Calculated properties

## Zn6STe5 (C222)
PBEsol results
calculated lowest direct band-gap energy E_dir: 1.158 eV

## Nd₂AuZnSi₂ (P-6m2, #187)
HSE06 results
atomic volume: 23.1 Å³ per atom

## GaY₂BP₄ (Pm, #6)
r²SCAN results
remark: without LO-TO splitting
highest Γ-point phonon frequency: 687 cm^-1

## Ba₄Cu₂AsP (P2/m, #10)
PBEsol results
isotropic shear modulus μ (Hill approximation): 12.18 GPa
VRH-averaged elastic modulus E: 31.03 GPa
polycrystalline Poisson's ratio ν (Hill average): 0.274
longitudinal sound speed in the polycrystalline material: 2.914 km s⁻¹
transverse elastic wave velocity in the polycrystal: 1.625 km s⁻¹

## lanthanum zirconium oxide (C2/m, #12)
r²SCAN results
calculated density: 4.739 g/cm3
mean nearest-neighbour distance: 2.058 angstrom
a-axis lattice constant: 7.189 angstrom
b-axis lattice constant: 10.04 angstrom
lattice parameter c: 5.651 angstrom
β angle of the conventional unit cell: 100.5 deg
experiment: La2Zr2O7 (Fd-3m): density 5940 kg/m³, or 5.94 g/cm³

## MgGeSe₂ (P-3m1, #164)
HSE06 results
electron effective mass: 0.17 mₑ

## Sr4S3Se (Pm-3m)
PBEsol results
remark: without LO-TO splitting
highest Γ-point phonon frequency: 200 cm^-1

## Cs2Rb2Au2AsP (Pm)
rSCAN results
remark: doubtful: it includes the strain energy of another functional's geometry
formation energy from the elements: -0.54 eV/atom

## Ti₃Li (P4/mmm, #123)
rMS-RPBEl results
DOS near EF (about ±0.2 eV): 1.304 states/eV per atom
average vF: 1.707 10⁵ m/s

## VRu2 (Immm), -0.8% biaxial strain in the (100) plane
r²SCAN results
atomic volume: 13.4 Å³ per atom

## BiMoN₃ (Pmc2₁, #26)
PBEsol results
atomic volume: 13.9 Å³ per atom

## AgSb (I4₁/amd, #141)
LDA results
DOS near EF (about ±0.2 eV): 0.455 states/eV per atom

## MgSc₂In (Pmmm, #47)
HSE12s results
minimum optical phonon frequency ω_min at the Γ point (imaginary modes negative): 119.7 cm^-1

## HfZr₅Ga₃O₃ (Cm, #8)
r²SCAN results
calculated density: 7.814 g/cm3
mean nearest-neighbour distance: 2.442 angstrom
a-axis lattice constant: 5.451 angstrom
b-axis lattice constant: 9.447 angstrom
lattice parameter c: 7.580 angstrom
β angle of the conventional unit cell: 103.8 deg

## MnFe₂Ga (Fm-3m, #225)
PBEsol+SOC results
remark: not the ground state
calculated band gap: 0.00 eV

## Ba₂Bi₂O₅ (Ima2, #46), on the lattice of Ba2In2O5
vdW-DF2 results
DOS near EF (about ±0.4 eV): 0.138 states/eV per atom